Simulation summary

## Ta5MoIr6 (Cm), middle pair
HSE06 results
remark: doubtful: it includes the strain energy of another functional's geometry
pairwise interaction energy ΔE_int (positive = repulsive): 0.096 eV

## AlBiCdTe (R3m), Br_Te center, sublattice concentration 1/7
LDA results
calculated energy gap between occupied and unoccupied states: 0.000 eV

## ClFeMoO4 (P4/nmm), 2D sheet, thickness 1 layer
rev-vdW-DF2 results
remark: not the ground state
total magnetic moment per atom: 0.7 μB/atom

## Hf6N8Sc (Fm-3m), V_N× center (5-fold site), pure-element reservoirs, 60-atom supercell
r²SCAN results
remark: doubtful
E_f: 3.7 eV

## Ga4InP2Sb3 (Cm)
HSEsol results
D(E) averaged from about 0.4 eV below to about 0.4 eV above E_F: 0.011 states/eV per atom

## Rh2Pd (P-3m1), Au substituting for Pd, 1 in 9
MACE-MPA-0 (machine-learned potential) results
substitution energy E_sub: 0.2 eV

## Al3Ga2N8Sc3 (P3m1), V_Al× center (site 3 of 3), 64-atom host supercell
r2SCAN+D3(BJ)-ATM results
total spin moment m_s of the cell: 3 Bohr magnetons
maximum atom-resolved spin moment: 0.625 Bohr magnetons

## Cr3KO8 (P-1), V_O× center (site 1 of 3), pure-element reservoirs, 36-atom supercell
HSE06 results
E_f: 3.0 eV